When VMoB2 (Amm2, orthorhombic) is calculated with DFT (r2SCAN), the unscreened free-electron (Drude) plasma energy is 5.57 eV, the minimum Drude plasma frequency over polarization directions is 4.86 eV, the −ε′/ε″ (633 nm) is 0.03, the solar absorptance of an opaque sample is 40 %, the daylight transmittance of a 10 nm film is 23 % and the hyperbolic bandwidth is 0.00 eV.
We ran DFT (r2SCAN) on Sc5HfZr2 (Pbam, orthorhombic) and found that its unscreened free-electron (Drude) plasma energy is 2.15 eV, its minimum Drude plasma frequency over polarization directions is 1.93 eV, its lowest plasmon frequency is 14.70 eV, its −ε′/ε″ (633 nm) is 0.27, its solar absorptance of an opaque sample is 40 % and its daylight transmittance of a 10 nm film is 30 %.
When Zr3PbO (Cmcm, orthorhombic) is calculated with DFT (r2SCAN), the unscreened free-electron (Drude) plasma energy is 3.07 eV, the minimum Drude plasma frequency over polarization directions is 2.33 eV, the lowest plasmon frequency is 16.37 eV, the solar absorptance of an opaque sample is 45 %, the daylight transmittance of a 10 nm film is 26 % and the hyperbolic bandwidth is 0.00 eV.
We ran DFT (r2SCAN) on Y4SiSe3 (Cmmm, orthorhombic) and found that its unscreened free-electron (Drude) plasma energy is 4.18 eV, its minimum Drude plasma frequency over polarization directions is 4.03 eV, its lowest plasmon frequency is 16.65 eV, its solar absorptance of an opaque sample is 57 %, its daylight transmittance of a 10 nm film is 54 % and its hyperbolic bandwidth is 0.00 eV.
We ran DFT (r2SCAN) on La3Rh7Pt2 (R-3m, rhombohedral) and found that its unscreened free-electron (Drude) plasma energy is 3.19 eV, its minimum Drude plasma frequency over polarization directions is 2.94 eV, its lowest plasmon frequency is 10.40 eV, its −ε′/ε″ (633 nm) is 0.32, its solar absorptance of an opaque sample is 36 % and its daylight transmittance of a 10 nm film is 19 %.
When YPtSn3 (Cmmm) is calculated with DFT (r2SCAN), the unscreened free-electron (Drude) plasma energy is 3.90 eV, the minimum Drude plasma frequency over polarization directions is 1.87 eV, the lowest plasmon frequency is 13.16 eV, the solar absorptance of an opaque sample is 43 %, the daylight transmittance of a 10 nm film is 19 % and the hyperbolic bandwidth is 0.00 eV.
When NdTe (Fm-3m) is calculated with r2SCAN+rVV10, the unscreened free-electron (Drude) plasma energy is 5.82 eV, the lowest plasmon frequency is 10.36 eV, the −ε′/ε″ (633 nm) is 0.66, the solar absorptance of an opaque sample is 42 %, the daylight transmittance of a 10 nm film is 79 % and the average interband dielectric loss factor ε″ over the 800–2500 nm band is 1.6.
We ran DFT (r2SCAN) on Ba2Mg6CuZn (Fm-3m) and found that its unscreened free-electron (Drude) plasma energy is 3.24 eV, its lowest plasmon frequency is 9.64 eV, its −ε′/ε″ (633 nm) is 0.10, its solar absorptance of an opaque sample is 43 %, its daylight transmittance of a 10 nm film is 23 % and its average interband dielectric loss factor ε″ over the 800–2500 nm band is 24.
When Ti2WP2 (P4/mbm, tetragonal) is calculated with DFT (r2SCAN), the unscreened free-electron (Drude) plasma energy is 4.65 eV, the minimum Drude plasma frequency over polarization directions is 4.55 eV, the lowest plasmon frequency is 21.51 eV, the −ε′/ε″ (633 nm) is 0.30, the solar absorptance of an opaque sample is 39 % and the daylight transmittance of a 10 nm film is 27 %.
When IrCu5Ga2 (Pbam) is calculated with DFT (r2SCAN), the unscreened free-electron (Drude) plasma energy is 4.54 eV, the minimum Drude plasma frequency over polarization directions is 3.88 eV, the lowest plasmon frequency is 17.12 eV, the −ε′/ε″ (633 nm) is 0.44, the solar absorptance of an opaque sample is 34 % and the daylight transmittance of a 10 nm film is 25 %.
We ran DFT (r2SCAN) on Ti3Pd4Zn2 (C2/m, monoclinic) and found that its unscreened free-electron (Drude) plasma energy is 2.29 eV, its minimum Drude plasma frequency over polarization directions is 1.46 eV, its lowest plasmon frequency is 11.89 eV, its solar absorptance of an opaque sample is 44 %, its daylight transmittance of a 10 nm film is 22 % and its hyperbolic bandwidth is 0.00 eV.
When SrAu11Ga (C2/m, monoclinic) is calculated with DFT (r2SCAN), the unscreened free-electron (Drude) plasma energy is 4.98 eV, the minimum Drude plasma frequency over polarization directions is 4.43 eV, the −ε′/ε″ (633 nm) is 1.1, the solar absorptance of an opaque sample is 30 %, the daylight transmittance of a 10 nm film is 37 % and the hyperbolic bandwidth is 0.00 eV.
We ran DFT (r2SCAN) on YNi2In3 (P6/mmm, hexagonal) and found that its unscreened free-electron (Drude) plasma energy is 5.01 eV, its minimum Drude plasma frequency over polarization directions is 4.93 eV, its lowest plasmon frequency is 12.85 eV, its solar absorptance of an opaque sample is 44 %, its daylight transmittance of a 10 nm film is 25 % and its hyperbolic bandwidth is 0.00 eV.
We ran DFT (r2SCAN) on ZrRu3C (Pm-3m, cubic) and found that its unscreened free-electron (Drude) plasma energy is 4.19 eV, its lowest plasmon frequency is 12.00 eV, its solar absorptance of an opaque sample is 49 %, its daylight transmittance of a 10 nm film is 19 % and its average interband dielectric loss factor ε″ over the 800–2500 nm band is 19.
When La2Ni4RhSi3 (P-4m2) is calculated with DFT (r2SCAN), the unscreened free-electron (Drude) plasma energy is 3.89 eV, the minimum Drude plasma frequency over polarization directions is 2.18 eV, the lowest plasmon frequency is 14.64 eV, the −ε′/ε″ (633 nm) is 0.37, the solar absorptance of an opaque sample is 42 % and the daylight transmittance of a 10 nm film is 34 %.
When Hf3MnCo2 (P4/mmm, tetragonal) is calculated with DFT (r2SCAN), the unscreened free-electron (Drude) plasma energy is 4.02 eV, the minimum Drude plasma frequency over polarization directions is 3.90 eV, the lowest plasmon frequency is 18.73 eV, the solar absorptance of an opaque sample is 49 %, the daylight transmittance of a 10 nm film is 23 % and the hyperbolic bandwidth is 0.00 eV.
We ran DFT (r2SCAN) on Nb6IrGa (Pm-3, cubic) and found that its unscreened free-electron (Drude) plasma energy is 3.48 eV, its lowest plasmon frequency is 22.04 eV, its −ε′/ε″ (633 nm) is 0.33, its solar absorptance of an opaque sample is 33 %, its daylight transmittance of a 10 nm film is 14 % and its average interband dielectric loss factor ε″ over the 800–2500 nm band is 63.
We ran DFT (r2SCAN) on Y3Ni2Cu (P4/mmm) and found that its unscreened free-electron (Drude) plasma energy is 5.06 eV, its minimum Drude plasma frequency over polarization directions is 4.29 eV, its lowest plasmon frequency is 10.31 eV, its −ε′/ε″ (633 nm) is 0.30, its solar absorptance of an opaque sample is 41 % and its daylight transmittance of a 10 nm film is 44 %.
When La4CO2S (P2/m, monoclinic) is calculated with DFT (r2SCAN), the unscreened free-electron (Drude) plasma energy is 4.11 eV, the minimum Drude plasma frequency over polarization directions is 3.75 eV, the lowest plasmon frequency is 12.54 eV, the −ε′/ε″ (633 nm) is 0.05, the solar absorptance of an opaque sample is 57 % and the daylight transmittance of a 10 nm film is 70 %.
When Mg2HfNbN4 (P2/m) is calculated with DFT (r2SCAN), the unscreened free-electron (Drude) plasma energy is 4.00 eV, the minimum Drude plasma frequency over polarization directions is 2.91 eV, the lowest plasmon frequency is 1.71 eV, the width Δ(ħω) of the transparency band above the plasmon is 0.96 eV, the solar absorptance of an opaque sample is 63 % and the daylight transmittance of a 10 nm film is 88 %.
We ran DFT (r2SCAN) on ZrPS (P4/nmm, tetragonal) and found that its unscreened free-electron (Drude) plasma energy is 5.03 eV, its minimum Drude plasma frequency over polarization directions is 1.77 eV, its lowest plasmon frequency is 20.29 eV, its solar absorptance of an opaque sample is 50 %, its daylight transmittance of a 10 nm film is 38 % and its hyperbolic bandwidth is 0.27 eV.
We ran DFT (r2SCAN) on Sc2ZrNi3 (Cmmm, orthorhombic) and found that its unscreened free-electron (Drude) plasma energy is 5.27 eV, its minimum Drude plasma frequency over polarization directions is 4.75 eV, its lowest plasmon frequency is 13.41 eV, its solar absorptance of an opaque sample is 43 %, its daylight transmittance of a 10 nm film is 39 % and its hyperbolic bandwidth is 0.00 eV.
When SrCa4Mg2 (Cmmm, orthorhombic) is calculated with DFT (r2SCAN), the unscreened free-electron (Drude) plasma energy is 3.49 eV, the minimum Drude plasma frequency over polarization directions is 2.98 eV, the lowest plasmon frequency is 4.18 eV, the width Δ(ħω) of the transparency band above the plasmon is 0.00 eV, the −ε′/ε″ (633 nm) is 2.2 and the solar absorptance of an opaque sample is 23 %.
We ran DFT (r2SCAN) on RhIr2Pt (P4mm, tetragonal) and found that its unscreened free-electron (Drude) plasma energy is 7.84 eV, its minimum Drude plasma frequency over polarization directions is 6.90 eV, its −ε′/ε″ (633 nm) is 0.89, its solar absorptance of an opaque sample is 18 %, its daylight transmittance of a 10 nm film is 10 % and its hyperbolic bandwidth is 0.00 eV.
We ran DFT (r2SCAN) on Ca2Ru2Rh3B4 (Fmmm, orthorhombic) and found that its unscreened free-electron (Drude) plasma energy is 3.29 eV, its minimum Drude plasma frequency over polarization directions is 2.69 eV, its lowest plasmon frequency is 15.51 eV, its −ε′/ε″ (633 nm) is 0.06, its solar absorptance of an opaque sample is 48 % and its daylight transmittance of a 10 nm film is 34 %.
We ran DFT (r2SCAN) on PdCuAg4 (C2/m) and found that its unscreened free-electron (Drude) plasma energy is 7.80 eV, its minimum Drude plasma frequency over polarization directions is 7.67 eV, its −ε′/ε″ (633 nm) is 1.0, its solar absorptance of an opaque sample is 24 %, its daylight transmittance of a 10 nm film is 41 % and its hyperbolic bandwidth is 0.00 eV.
When W2Rh3Ir3 (Pm) is calculated with DFT (r2SCAN), the unscreened free-electron (Drude) plasma energy is 4.53 eV, the minimum Drude plasma frequency over polarization directions is 4.22 eV, the solar absorptance of an opaque sample is 38 %, the daylight transmittance of a 10 nm film is 9 %, the hyperbolic bandwidth is 0.00 eV and the average interband dielectric loss factor ε″ over the 800–2500 nm band is 39.
When SrScB12 (P4/mmm) is calculated with DFT (r2SCAN), the unscreened free-electron (Drude) plasma energy is 3.07 eV, the minimum Drude plasma frequency over polarization directions is 2.30 eV, the lowest plasmon frequency is 1.16 eV, the width Δ(ħω) of the transparency band above the plasmon is 0.37 eV, the solar absorptance of an opaque sample is 65 % and the daylight transmittance of a 10 nm film is 47 %.
We ran DFT (r2SCAN) on Ba4Pd2Pt (I-42d, tetragonal) and found that its unscreened free-electron (Drude) plasma energy is 1.90 eV, its lowest plasmon frequency is 7.08 eV, its −ε′/ε″ (633 nm) is 0.02, its solar absorptance of an opaque sample is 56 %, its daylight transmittance of a 10 nm film is 45 % and its hyperbolic bandwidth is 0.00 eV.
When La6NiOs2Br3 (C2/m, monoclinic) is calculated with r2SCAN+rVV10, the unscreened free-electron (Drude) plasma energy is 2.48 eV, the minimum Drude plasma frequency over polarization directions is 0.79 eV, the lowest plasmon frequency is 10.78 eV, the solar absorptance of an opaque sample is 59 %, the daylight transmittance of a 10 nm film is 38 % and the hyperbolic bandwidth is 0.03 eV.
We ran DFT (r2SCAN) on Au2AgIn (I4/mmm, tetragonal) and found that its unscreened free-electron (Drude) plasma energy is 8.71 eV, its minimum Drude plasma frequency over polarization directions is 8.60 eV, its −ε′/ε″ (633 nm) is 1.3, its solar absorptance of an opaque sample is 19 %, its daylight transmittance of a 10 nm film is 30 % and its hyperbolic bandwidth is 0.00 eV.
We ran DFT (r2SCAN) on Mg5Zn2In (I4/mcm, tetragonal) and found that its unscreened free-electron (Drude) plasma energy is 5.69 eV, its minimum Drude plasma frequency over polarization directions is 5.58 eV, its lowest plasmon frequency is 11.47 eV, its −ε′/ε″ (633 nm) is 1.6, its solar absorptance of an opaque sample is 16 % and its daylight transmittance of a 10 nm film is 18 %.